Q: What does optB88-vdW//rev-vdW-DF2 give for the dissociation step *CH2NC → *CH2 + *CN on the (110) facet of W (remark: the same calculation in rev-vdW-DF2 missed its lab check)?
A: The barrier height from the adsorbed reactant to the transition state is 0.58 eV.

Task: estimate the rev-vdW-DF2 result for Al(CH3)3* on Al/Sc-terminated Al3Sc(111) precovered with 16.4 Al*/nm² (1.16 nm² surface supercell) (remark: the surface itself rearranges; an adsorbed state may be short-lived).
Answer: total net Bader charge summed over the adsorbate atoms -0.26 e, work-function difference between the surface with and without the adsorbate -0.11 eV and highest unscaled harmonic adsorbate frequency ω_max 3013 cm⁻¹

Task: estimate the PBEsol + defect scattering theory result for the point defect Va(Ti) in Ti5Si3 [P63/mcm] (Ti 6g site) (remark: not checked against measurements; only the initial slope, as a whole at.% may add far less).
Answer: direction-averaged residual resistivity per atomic percent in the dilute limit 62.0 μΩ cm per at.%

Task: estimate the transition-state theory on r²SCAN+rVV10 result for the reaction O-H* + SnCl4 → O-SnCl3* + HCl on amorphous Al2O3 with 7.2 OH per nm² (1.11 nm² cell, gas at 10 Pa) (remark: this method missed its lab check on sticking probabilities; one patch of a glass that a learned potential made; other bonds change too; the adsorbed product is no minimum; the products lie above the transition state; the slab has a lower form).
Answer: log10(r_net / s⁻¹) per site at 150 °C, competing reactions neglected 2.9, log10(r_net / s⁻¹) per site at 250 °C, competing reactions neglected 4.1, log10(r_net / s⁻¹) per site at 350 °C, competing reactions neglected 4.1 and log10(r_net / s⁻¹) per site at 450 °C, competing reactions neglected 4.0

Q: What does a mean-field microkinetic model on RPBE//rev-vdW-DF2 (worse than guessing on published processes) give for thermal ALD of NiAl on Al/Ni-terminated NiAl(110) using Ni(CO)4 and then AlH(CH3)2 (doses: 10 Pa for 2 s then 100 Pa for 10 s, with 5 s purges) (remark: this model missed its lab check; growth from the precursor alone may be false; the model has no sink for the precursor's carbon, so any that stays limits growth; saturation is unsure, as dense layers rebuild the surface; the cycles deposit an excess of the co-reactant's metal, with solid C favoured; the co-reactant alone keeps depositing its own metal)?
A: The net per-cycle Al growth at 400 °C is 5.1 atoms/nm² and the net per-cycle Ni growth at 400 °C is 0.00 atoms/nm².

Task: estimate the DFT (r2SCAN) result for slip by 1/2[1-11] on the (121) plane in CuAl2 [I4/mcm] (slip between atomic layers separated by 1.17 Å) (remark: not checked against measurements).
Answer: unstable stacking-fault energy, also relaxed sideways 893 mJ/m² and normalized displacement at the GSFE curve maximum, with sideways relaxation also allowed 0.29

Task: estimate the ωB97M-V//ωB97X-D3(BJ) result for gaseous TiOI (name: iodooxotitanium) (remark: not a one-electron transition, so may not be a spectrum's first strong band).
Answer: ΔE_relax (anion, neutral geometry → anion geometry) -0.14 eV

Task: estimate the ωB97M-V/SMD//B3LYP-D4 with no outer waters result for the [SnF3(OH)]²⁻ dianion in the aqueous phase (see-saw coordination, S = 0 state).
Answer: Sn partial atomic charge (IAO) 1.03 e, IAO charge per coordinated F (avg.) -0.79 e, net IAO charge on coordinated hydroxide -0.68 e and partial charge on the most positive H atom from intrinsic atomic orbital analysis 0.359 e

Q: What does rev-vdW-DF2 give for Zn(C2H5)(hfac)* → Zn(C2H5)* + hfac* on the Cu(111) surface (hfac: hexafluoroacetylacetonate) (remark: this method missed its lab check; the top lies below the separated reactants or products)?
A: The barrier height from the adsorbed reactant to the transition state is 0.24 eV and the TS energy vs. gas-phase reactant is -0.88 eV.

Q: What does r²SCAN+rVV10 give for a C atom (in C2H7HfO3; bonded to 3 H and O; one of 2 alike) of the adsorbed product of the step O-Hf(OMe)3* + H2O → O-Hf(OH)(OMe)2* + MeOH (earlier: Hf(OMe)4 monomer binds at O-H and loses OMe as MeOH) on α-cristobalite SiO2(101) surface with 4.9 single silanol groups per nm² (coverage = 0.61/nm2) (remark: the product may have lower forms)?
A: The d_C-H is 1.09 Å, the d_C-O is 1.41 Å and the height above the topmost non-hydrogen atom of the adsorbate-free surface is 1.4 Å.

Q: What does r²SCAN+rVV10 give for one W atom on a free-standing octahedral (1T) TiS2 monolayer missing one S atom from the upper face and a nearest S atom from the lower face (remark: not checked against measurements; the empty opening is metastable; assumes that the spin changes freely; a lower state that displaces an atom of the sheet isn't counted)?
A: The penetration barrier through the sheet from the most stable site is 1.69 eV.

Task: estimate the HSE06 on r²SCAN geometries result for an O atom (bonded to 1 In and 2 Ga; 2.86 Å from the defect) at interstitial H (charge -1; as H on metal; nearest metals Ga at 1.6 Å, Ga at 2.1 Å, Zn at 2.9 Å, Ga at 3.2 Å and Ga at 3.2 Å) in amorphous indium gallium zinc oxide with an atomic ratio of In:Ga:Zn = 2:1:2 (remark: such values missed their lab check; a learned potential made the glass; usually not the lowest form at this charge; the sign means little, as η is near 1).
Answer: ¹⁷O NMR quadrupolar coupling parameter C_Q 4.05 MHz

Q: What does scalar-relativistic PBE0 give for a neutral Al atom interacting with a neutral In atom in vacuum (lowest potential curve found, separated-atom asymptote set to zero) (remark: not checked against measurements)?
A: The interaction energy at a separation of 1.8 Å is 3.788 eV, the interaction energy at a separation of 2 Å is 0.888 eV, the interaction energy at a separation of 2.2 Å is -0.526 eV and the interaction energy at a separation of 2.4 Å is -1.122 eV.

Q: What does r²SCAN-D4//ωB97X-D3(BJ) give for the gas-phase dissociative electron attachment e⁻ + SiMe2(OEt)2 → SiMe2(OEt)⁻ + OEt (remark: not checked against measurements; a structure keeps a stray imaginary mode)?
A: The thermochemical threshold at 0 K is 4.02 eV.

Q: What does PBE0-D3(BJ)/SMD//B3LYP-D4 with no outer waters give for the aqueous equilibrium [Hf(C3H2O4)(OH)2(H2O)3] + C3H4O4 ⇌ [Hf(C3H2O4)2(H2O)3] + 2 H2O (ligand, in any protonation state: malonate) (remark: not checked against measurements, and ωB97M-V/SMD's mean absolute error on binding constants is 8.1 log units)?
A: The log K_eq at 25 °C is 7.6.

Task: estimate the HSE06 ΔSCF on r²SCAN+rVV10 geometries result for a surface F atom (bonded to 3 Zr; 1.5 Å below the surface's top heavy atom; one of 3 alike) of monoclinic ZrO2(-111) fluorinated to 18.0 F atoms/nm² (remark: its lab check passed, but had no case like this; the surface is metastable, as it has a lower form).
Answer: F 1s BE (vs. E_vac, one-point calibration to experiment) 693.58 eV

Q: What does HSE06 ΔSCF on r²SCAN geometries give for an O atom (of a hydroxyl; neighbours Ga at 2.01 Å (which has 4 O), Zn at 2.09 Å (5 O), In at 2.23 Å (5 O); H at 0.975 Å; 0.98 Å from the defect) at an O vacancy holding two H (charge +2; as one H on metal and a hydroxyl; the missing O was bonded to 2 In, 1 Ga and 1 Zn; nearest metals Ga at 1.7 Å, Zn at 2.2 Å, In at 2.3 Å, In at 2.3 Å and In at 3.7 Å) in a-InGaZnO4 cooled at a rate of 270 × 10¹² K/s (remark: a learned potential made the glass; without the cell's charged background, about 0.2 eV higher per unit of positive charge)?
A: The ΔBE(O 1s) relative to the O mean in the defect-free film is 1.68 eV.

Task: estimate the ωB97M-V/SMD//B3LYP-D4 with no outer waters result for aqueous [Al(C3H2O4)2(H2O)2]⁻ (octahedral, singlet, ligand bound by 4 carboxyl O; ligand, in any protonation state: malonate).
Answer: smallest Wiberg index between aluminum and a coordinated carboxyl oxygen 0.42, highest WBI among the bonds from Al to the ligand's carboxyl O atoms 0.43 and Wiberg bond index between aluminum and the aqua ligand 0.32

Q: What does r²SCAN+rVV10//rev-vdW-DF2 give for SiHCl/HfSi(210) (Si termination, lattice parameters b < c < a) (remark: the same calculation in rev-vdW-DF2 missed its lab check)?
A: The formation energy referenced to gas-phase SiH4, HCl and H2 is -1.81 eV.

Q: What does optB88-vdW//r²SCAN+rVV10 give for the reaction O-H* + Hf(NMe2)4 → O-Hf(NMe2)3* + HNMe2 (Hf(NMe2)4 = tetrakis(dimethylamido)hafnium) at a full inhibitor layer of butanethiol (bound by BuSH + OH* → C4H9S* + H2O; 4.1 per nm²), less one molecule per cell, on amorphous MoO3 slab with a surface OH density of 4.1 per nm², modeling the native oxide on molybdenum (1.46 nm² surface unit cell) (remark: not checked against measurements; one patch of a glass that a learned potential made)?
A: The energy of the adsorbed products relative to the separated reactants is -2.70 eV and the overall reaction energy, separated reactants to separated products is -1.41 eV.

Q: What does DFT-PBEsol give for Ru (hcp) sigma-7 (21-30)[0001] symmetric tilt boundary containing Ge (0.61 nm² per solute atom) (remark: only its sign in r2SCAN was checked against measurements; the host has moments that may be an artifact)?
A: The effect of solute on work of separation, per solute atom, Rice-Wang (positive = cohesion-enhancing, negative = embrittling), ground-state solute site on either fracture surface is -1.29 eV.

Q: What does DFT-PBEsol give for RuB2-type OsB2 (r2SCAN-optimized geometry with lattice parameters a < c < b)?
A: The Sharvin conductance per unit area through the (001) plane is 0.456 ×10¹⁵ S/m², the Sharvin conductance per unit area through the (100) plane is 0.456 ×10¹⁵ S/m², the Sharvin conductance per unit area through the (010) plane is 0.551 ×10¹⁵ S/m², the Sharvin conductance per unit area through the (110) plane is 0.469 ×10¹⁵ S/m², the Sharvin conductance per unit area through the (101) plane is 0.470 ×10¹⁵ S/m² and the Sharvin conductance per unit area through the (011) plane is 0.510 ×10¹⁵ S/m².

Q: What does harmonic transition-state theory on r²SCAN+rVV10//rev-vdW-DF2 give for the loss of Cl from Al(CH3CH(CH2)CH3)Cl* forming Al(CH3CH(CH2)CH3)* and Cl* over Al3Ta(110) (Al-terminated) (remark: the same calculation in rev-vdW-DF2 missed its lab check on barriers; no saddle was found on the path)?
A: The log10 of the rate constant of the forward reaction in s⁻¹ at 200 °C is 7.7, the log10 of the rate constant of the forward reaction in s⁻¹ at 300 °C is 8.7 and the log10 of the rate constant of the forward reaction in s⁻¹ at 400 °C is 9.5.

Task: estimate the DFT (r2SCAN) result for an O atom (neighbours Ga at 1.91 Å (which has 4 O), Zn at 2.05 Å (4 O), Zn at 2.09 Å (4 O), In at 2.22 Å (4 O); 3.13 Å from the defect) at an O vacancy (charge +1; the missing O was bonded to 2 In and 1 Ga; nearest metals Ga at 1.7 Å, In at 2.1 Å, In at 2.4 Å, Ga at 3.4 Å and Zn at 3.5 Å) in amorphous indium gallium zinc oxide with an atomic ratio of In:Ga:Zn = 3:1:2 (remark: a learned potential made the glass; this form is never the stable one in HSE06).
Answer: s-orbital spin population in the atom's PAW sphere 0.005 electrons and p component of the local spin magnetization in the PAW sphere 0.041 electrons

Q: What does PBE0-D3(BJ)//ωB97X-D3(BJ) give for the pre-reactive complex for the protonolysis reaction ScBr3 + HCl → ScBr2Cl + HBr in the gas phase (singlet state) (remark: not checked against measurements)?
A: The ΔH(298 K) relative to separated reactants is -59.4 kJ mol⁻¹.

Q: What does hybrid DFT (HSE06) give for a regular Si-Si bond near the interface of Si4O5N2 on Si(001) (0.1 Å into the amorphous Si4O5N2 from interface 2, total charge 0, reaction: Si-Si + HF → Si-F + H-Si) (remark: one path at one site in one model; not checked against measurements)?
A: The transition-state energy, E_TS, with the bare neutral site and HF in the gas phase as the energy zero is 1.89 eV and the formation energy of the final state from the neutral site and gas-phase HF is 0.77 eV.

Q: What does LAK on r²SCAN geometries give for an H that isn't a hydroxyl's at interstitial H (charge 0; with a neutral H atom or a hole on O) in amorphous indium gallium zinc oxide with an atomic ratio of In:Ga:Zn = 4:2:3 (remark: a learned potential made the glass; such forms are almost never the stable ones; most sites ionize in HSE06)?
A: The mean value of the isotropic ¹H hyperfine parameter over 4 sites is 840 MHz, the minimum isotropic ¹H hyperfine coupling constant over 4 sites is 568 MHz, the highest ¹H isotropic hyperfine coupling A_iso among 4 sites is 1002 MHz and the 1σ spread in A_iso(¹H) across 4 sites is 194 MHz.

Q: What does ωB97X-D3(BJ) give for the TS of the ligand exchange HfCl4(g) + Al(C2H5)3(g) → Hf(C2H5)Cl3(g) + Al(C2H5)2Cl(g) (singlet PES, step 2/2)?
A: The aluminum–chlorine distance for the bond that the reaction forms is 2.18 Å and the Al-Cl Mayer bond order (bond formed by the reaction) is 0.86.

Task: estimate the DFT (r2SCAN) result for Cl substituting for Co at the coincidence interface of Si-terminated CoSi2(111) with N-terminated WC-type TaN(0001) (solute in place of Co, 1.1 Å away from the interface plane, areal density one solute per 0.86 nm², 7:12 cell matching, rotation angle 10.9°, TaN in-plane strains of -2.2% and -2.2%) (remark: not checked against measurements; an idealized interface, with no sites tried inside the TaN; a lower structure may exist; the clean interface may be only metastable).
Answer: impurity segregation energy with respect to a substitutional lattice site in bulk CoSi2 (negative if bound) -1.44 eV

Task: estimate the RPBE + Boltzmann transport result for LuPdIn [P-62m] (remark: the same calculation in r2SCAN missed its lab check).
Answer: electrical resistivity due to phonon scattering at 673 K, current along a 117 micro-ohm cm, ρ_c(673 K), phonon-limited 56.3 micro-ohm cm and average electrical resistivity over crystal directions at 673 K, phonon scattering only 86.0 micro-ohm cm

Task: estimate the RPBE//rev-vdW-DF2 result for the reaction acac* + HI* → Hacac* + I* on Rh(111) (Hacac: acetylacetone (enol), acac: acetylacetonate) (remark: not checked against measurements).
Answer: Δ_rE for separately adsorbed species -1.77 eV

Q: What does transition-state theory on rev-vdW-DF2//r²SCAN+rVV10 give for the reaction PH2(tBu) → PH2* + tBu* (opening one of the surface's Si-Si bonds; PH2(tBu) = (tert-butyl)phosphine) on Si(100) (2×1) reconstructed surface with every dimer atom capped by one H (10 Pa gas pressure, 1.18 nm² cell) (remark: this method missed its lab check on sticking probabilities; with estimated vibrations)?
A: The log10(r_net / s⁻¹) per site at 150 °C, competing reactions neglected is -21.2, the log10(r_net / s⁻¹) per site at 250 °C, competing reactions neglected is -17.2, the log10(r_net / s⁻¹) per site at 350 °C, competing reactions neglected is -14.4 and the log10(r_net / s⁻¹) per site at 450 °C, competing reactions neglected is -12.6.